First-principles data

According to DFT-PBE, a (111)-oriented fluorite-type CoSi2 surface (9.3 Å thick layer) has a surface energy σ of 1.5 J m⁻².